compound; space group; case; method; result; lab value
IrCu; P4/mmm; -; PBE; "C13 195.1 GPa; C33 235.4 GPa; C44 98.14 GPa; Hill-averaged Poisson ratio 0.358; polycrystalline P-wave velocity 4.514 km/s; shear sound speed (polycrystalline) 2.126 km/s"; -
AlN; -; -2% isotropic strain within the (0001) plane; PBEsol; "C13 114.4 GPa; C33 414.8 GPa; C44 103.5 GPa; E(ε) − E(0) 12.55 meV per atom; avg. in-plane stress (+ = tension) -9.862 GPa; Hill-averaged Poisson ratio 0.272"; "unstrained AlN (P63mc): C13 100 GPa, Poisson's ratio 0.24 (ceramic, 298 K, hot-pressed); unstrained AlN (wurtzite, P63mc): C33 389 GPa (298 K), C44 125 GPa (298 K)"